Simulation summary

The (010) surface of ZrTi3O8 (Cmmm) (9.8 Å film) was studied in HSE06, where its theoretical smallest direct gap equals 3.181 eV.
A two-dimensional (2D) nanosheet of Al4P3N was studied in RPBE, where its ionization potential equals 5.15 eV.
a tetragonal SrCo2As2(101) slab (#139) (3.7 Å thick layer) was studied in optB88-vdW (remark: doubtful: it includes the strain energy of another functional's geometry), where its surface energy equals 1.25 J/m2.
Within PBE, the neutral B self-interstitial in hexagonal NaPt3B (#191) (supercell size: 30 atoms, reference: pure elements) (remark: doubtful: it includes the strain energy of another functional's geometry) is found to have a formation energy of 0.09 eV.
Within HSE06+D3(BJ), a two-dimensional (2D) nanosheet of rhombohedral GaAlO3 (#160) (1L nanosheet) (remark: doubtful) is found to have an electron affinity of 6.55 eV.
orthorhombic vanadium(III) oxychloride (#59) was studied in PBEsol, where its density of states within about 0.2 eV of the Fermi level equals 0.796 states/eV per atom, its spin polarisation near the Fermi level equals 100 % and its largest spin moment on one atom equals 1.917 μB. In the lab, VOCl (Pmmn) shows an ordered moment of 1.48 μB (orthorhombic, for V, 4 K).
A neutral Al vacancy (site 2 of 3) in trigonal ordered Ga0.25Al0.75N (#156) (supercell size: 32 atoms, reference: pure elements) was studied in PET-OMat-S (machine-learned potential), where its formation energy equals 8.95 eV.
Within r²SCAN+rVV10, Te at the P position in trigonal Zn2PBr (#156) (1 out of 9) (remark: doubtful: it includes the strain energy of another functional's geometry) is found to have a substitution energy of 0.63 eV.